LAK gives ordered In0.5Al0.5Sb (P-4m2) a calculated largest Eg near the Fermi energy of 1.163 eV and a calculated energy gap between occupied and unoccupied states of 1.163 eV.
PBE+D3(BJ) predicts that a nanosheet of As (Cmce) (N = 2 layers) has a mean nearest-neighbour (NN) spacing of 2.477 Å, a z_max − z_min of the atomic positions of 7.823 Å and a mean spacing of neighbouring layers of 5.398 Å.
DFT (PBEsol) gives the (010) face of ZrP2 (Pnma) (5.2 Å slab) a mean nearest-neighbour (NN) spacing of 2.341 Å, a film thickness (nucleus to nucleus) of 3.881 Å and a minimum distance between any two atoms of 2.196 Å.
DFT (PBEsol) gives the neutral point defect V_C in TiC (P63/mmc) (simulation box of 32 atoms) a density of states N(E) averaged over approximately EF ± 0.4 eV of 0.234 states/eV per atom.